Computed values

According to r2SCAN+rVV10, the (21-31) La6MoO12 surface (R-3, #148) has an E_surf of 0.82 J/m^2.
At the r2SCAN+rVV10 level, Ca2Cu2HfS5 (C2/m) shows a formation energy of -1.61 eV per atom.